Simulation summary

Within PBEsol, Ti4Nb3 in No. 139 (remark: without LO-TO splitting) is found to have a highest optical phonon frequency at Γ of 237 1/cm.
Within PBEsol, a neutral N vacancy (site 5 of 6) in Zr4TiNbN6 in P3m1 (48-atom cell) is found to have a DOS within ~0.4 eV of EF of 0.364 states/eV per atom.
Within r²SCAN, a neutral Fe vacancy in InCuFe2Se4 in No. 121 (32-atom supercell) (remark: doubtful: the moment doesn't fit the electron count, so bands are partly filled on this k-mesh) is found to have a net spin magnetisation per cell of 5.812 Bohr magnetons and a largest local spin magnetic moment μ_spin of 3.618 Bohr magnetons.
Neutral interstitial Ar in MgZr3C2 in No. 194 (36-atom supercell) was studied in r²SCAN, where its largest displacement magnitude among host-lattice atoms equals 0.865 Å.
Within r²SCAN, Zn incorporated on the Ga sublattice (4-fold site) in La2Pd4Ga3Si in No. 21 (1 out of 9) is found to have a substitutional energy of 0.35 eV.
Cr3Al4 in No. 139 was studied in PET-OMat-S (machine-learned potential), where its heat of formation equals -0.11 eV/atom.
Within PBEsol, BaAgBi in No. 187 (remark: doubtful) is found to have a DOS within ~0.4 eV of EF of 0.268 states/eV per atom.
The (100) facet of MgZnO2 in No. 129 (7.5 Å thin film) was studied in LDA (remark: doubtful: it includes the strain energy of another functional's geometry), where its surface energy equals 2.21 J m⁻².
Within PBEsol, neutral interstitial Li in LaTl5S4 in No. 2 (30-atom simulation cell, with respect to the elemental phases) is found to have a formation energy of -0.85 eV.
Within PET-MAD-S 1.6 (machine-learned potential), Bi substituting for Se (next to 2 Ta and 1 W) in TaWS3Se in P1 (1 in 4) (remark: doubtful: it includes the strain energy of another functional's geometry) is found to have a substitutional energy of 2.12 eV.
Within PBEsol, the (101) facet of Sr4SnP in No. 123 (13.1 Å thin film) is found to have a calculated band gap of 0.00 eV.
V5CrPd2 in No. 115 was studied in r²SCAN (remark: doubtful), where its net magnetization equals 0.01 μB/atom.